Simulation summary

cubic Ti3Te (titanium telluride) in Pm-3n, uniaxial strain ε = +1% along [001]; HSE06 hybrid DFT; density of states within about 0.2 eV of the Fermi level: 1.152 states/eV per atom; energy relative to the unstrained cell: 0.138 meV/atom; uniaxial stress, positive in tension: -0.205 GPa